{"compound": "Ru3AuAl4", "space_group": "Pmmm", "system": "palladium replacing ruthenium (Pd(Ru)) (14-fold site), 1 in every 12 substituted", "method": "DFT-HSE06", "density of electronic states g(E) within roughly 0.4 eV on either side of the Fermi level [states/eV per atom]": 0.145}
{"compound": "HfPd3Te7Se", "space_group": "P3m1", "system": "S substituting for Te (site 2 of 7), 1 in 21", "method": "DFT-r2SCAN", "density of electronic states g(E) within roughly 0.4 eV on either side of the Fermi level [states/eV per atom]": 0.402}
{"compound": "SnSSe", "space_group": "P63mc", "system": "sheet, 4 layers", "method": "r2SCAN+D3(BJ)", "energy of cleavage [J/m2]": 0.3}
{"compound": "Na2LiLu3Rh3Sb3", "space_group": "Imm2", "method": "DFT-r2SCAN", "V/N [Å3/atom]": 18}
{"compound": "Be2CdHgTe4", "space_group": "I-4", "system": "neutral missing tellurium atom (V(Te)), supercell of 40 atoms", "method": "DSH", "calculated largest energy gap near the Fermi level [eV]": 2.357, "calculated occupied-unoccupied gap [eV]": 2.357}
{"compound": "V5Al", "space_group": "C2/m", "system": "niobium replacing vanadium (Nb(V)) (site 1 of 3), 1 in every 20 substituted", "method": "DFT-PBEsol", "density of electronic states g(E) within roughly 0.4 eV on either side of the Fermi level [states/eV per atom]": 1.080}
{"compound": "CuCd2GaTe2S2", "space_group": "C2", "method": "DFT-HSE06", "V/N [Å3/atom]": 26}
{"compound": "Ca2Ta2O7", "space_group": "C2/m", "method": "r2SCANh", "calculated largest energy gap near the Fermi level [eV]": 6.066, "calculated occupied-unoccupied gap [eV]": 6.066}
{"compound": "CaNiIn2", "space_group": "Cmcm", "system": "(001)-oriented surface, d_slab = 3.8 Å", "method": "r2SCAN+rVV10", "remark": "doubtful: it includes the strain energy of another functional's geometry", "specific surface energy [J/m2]": 1.3}
{"compound": "HCoO2", "space_group": "R-3m", "system": "(11-20) surface, 11.4 Å film", "method": "DFT-r2SCAN", "valence band maximum below the vacuum level [eV]": 5.3}
{"compound": "CrAl", "space_group": "P4/nmm", "method": "DFT-HSE06", "calculated band gap [eV]": 0.0}
{"compound": "U2Co2In", "space_group": "P4/mbm", "system": "yttrium replacing uranium (Y(U)), 1 in every 12 substituted", "method": "LDA+SOC", "remark": "doubtful: it includes the strain energy of another functional's geometry", "substitution energy E_sub [eV]": -1.1}
{"compound": "MgNiP", "space_group": "P4/nmm", "method": "DFT-HSE06", "density of electronic states g(E) within roughly 0.2 eV on either side of the Fermi level [states/eV per atom]": 0.350}
{"compound": "Ta2NbAl9", "space_group": "I4/mmm", "system": "iron replacing aluminum (Fe(Al)) (site 4 of 4), 1 in every 36 substituted", "method": "r2SCAN+rVV10", "density of electronic states g(E) within roughly 0.4 eV on either side of the Fermi level [states/eV per atom]": 0.210, "spin polarisation in the vicinity of the Fermi level [%]": -12.81, "total spin magnetic moment of the cell [μB]": 4.097, "maximum local spin moment [μB]": 3.186}
{"compound": "Hf2MoZn2", "space_group": "Cmmm", "system": "titanium replacing molybdenum (Ti(Mo)), 1 in every 7 substituted", "method": "rev-vdW-DF2", "remark": "doubtful: it includes the strain energy of another functional's geometry", "substitution energy E_sub [eV]": 0.1}
{"compound": "ScO2", "space_group": "C2/m", "system": "(010)-oriented surface, d_slab = 8.4 Å", "method": "r2SCAN+D3(BJ)", "specific surface energy [J/m2]": 1.8}
{"compound": "Ag7Cu3", "space_group": "P4/mmm", "system": "(110)-oriented surface, d_slab = 8.1 Å", "method": "DFT-r2SCAN", "work function [eV]": 4.2}
{"compound": "CoNi3Si4", "space_group": "R3", "system": "neutral silicon antisite on the nickel site (Si(Ni)), 32-site supercell, all Δμ = 0 relative to the elemental phases", "method": "DFT-PBEsol", "defect formation enthalpy ΔHf [eV]": 4.0}
{"compound": "ZrV2B2", "space_group": "I4/mmm", "system": "(100)-oriented surface, d_slab = 5.1 Å", "method": "PBEsol+SOC", "work function [eV]": 4.1}
{"compound": "HgGeSe", "space_group": "P3m1", "system": "(11-20)-oriented surface, d_slab = 9.8 Å", "method": "WC", "EA [eV]": 3.9}
{"compound": "SrRh2", "space_group": "P6_3/mmc", "method": "r2SCAN-L", "density of electronic states g(E) within roughly 0.4 eV on either side of the Fermi level [states/eV per atom]": 1.009}
{"compound": "ZrMo2N3", "space_group": "P6_3/mcm", "system": "ruthenium replacing molybdenum (Ru(Mo)), 1 in every 12 substituted", "method": "HSE12", "density of electronic states g(E) within roughly 0.4 eV on either side of the Fermi level [states/eV per atom]": 0.312}
{"compound": "Ba8Sr6Ir", "space_group": "R-3", "system": "lanthanum replacing barium (La(Ba)) (12-fold site), 1 in every 16 substituted", "method": "DFT-r2SCAN", "substitution energy E_sub [eV]": 0.9}
{"compound": "pyrite-type SiN2", "system": "(110)-oriented surface, d_slab = 4.7 Å", "method": "DFT-HSE06", "nearest-neighbor distance averaged over all atoms [Å]": 1.567, "z_max − z_min of the slab's atomic positions [Å]": 4.658, "minimum interatomic distance [Å]": 1.406}